Simulation summary

harmonic transition-state theory on RPBE//rev-vdW-DF2 gives the reaction TiCl2* + H* → TiCl* + HCl* on Si/Ti-terminated Ti5Si3(0001) (remark: the program warned about an electronic state; the path's real top is probably higher; probably too high; only an estimate, as no saddle converged) a log10 of the forward rate constant in s⁻¹ (200 °C, per site at unit coverages) of -17.5, a log10 of the forward rate constant in s⁻¹ (300 °C, per site at unit coverages) of -11.8, a log10 of the forward rate constant in s⁻¹ (400 °C, per site at unit coverages) of -7.8 and a log10 of the backward rate constant in s⁻¹ (300 °C, per site at unit coverages) of 13.1.

r²SCAN predicts that interstitial Re in Ti2AlC in P63/mmc has a magnetic moment of Re of 0 μB, a relaxation volume of 10.0 Å³, a shortest Re-Al distance of 2.40 Å and a shortest Re-Ti distance of 2.63 Å.

HISS gives an O vacancy near the interface of Al2O3 on In-terminated InP(001) (0.1 Å into the amorphous Al2O3 from interface 1, the upper cation-terminated (001) face of InP against Al2O3, at a site bonded to 1 Al + 2 In, Fermi level at the VBM of InP, against O2 molecules) (remark: one site in one model; includes a wider rearrangement of the stack; not checked against measurements) a formation energy (charge 0) of 4.66 eV and a formation energy (charge -2) of 9.19 eV.

G0W0@ωB97X-D3(BJ)//ωB97X-D3(BJ) gives gaseous MnCp(CO)2(N2) (name: dicarbonyl(cyclopentadienyl)(dinitrogen)manganese) (remark: not checked against measurements) a binding energy of occupied level 1 (counted from the highest, with levels of like energy grouped) of 7.4 eV, a binding energy of occupied level 2 (counted from the highest, with levels of like energy grouped) of 7.7 eV, a binding energy of occupied level 3 (counted from the highest, with levels of like energy grouped) of 7.9 eV, a binding energy of occupied level 4 (counted from the highest, with levels of like energy grouped) of 9.7 eV, a binding energy of occupied level 5 (counted from the highest, with levels of like energy grouped) of 13.1 eV and a binding energy of occupied level 6 (counted from the highest, with levels of like energy grouped) of 13.5 eV.